hexagonal In₂SeS₂(101̄0) in #169 by DFT (r2SCAN) -> surface energy γ 0.41 J/m²
hexagonal ordered Sr₀.₅Ca₀.₅P in #189 by hybrid DFT (HSE06) -> calculated band-gap energy 1.13 eV
trigonal Tm₃Mg₂Al in #164, elements: metals by DFT (r2SCAN) -> minimum site-exchange energy of two unlike atoms -0.07 eV
rhombohedral Bi₂SeS₂ in #166 by r2SCAN+rVV10 -> ΔH_f -0.41 eV/atom